First-principles data

compound & space group & theory & Fermi-level density of states [per eV per atom] \\
\hline
La$_7$Zn$_3$ & C2/m & r2SCAN meta-GGA & 0.97 \\